## Ce3GaS6 (space group Cmc21, #36)
r2SCAN results
average volume per atom: 25.6 Å3/atom

## Gd4Po3S4 (space group C2/m, #12)
r2SCAN+rVV10 results
average volume per atom: 29.0 Å3/atom

## CdInSnBr5 (space group C2/c)
r2SCAN+rVV10 results
average volume per atom: 35.1 Å3/atom

## Tl2Np2O7 (space group C2/m)
r2SCAN results
average volume per atom: 17.7 Å3/atom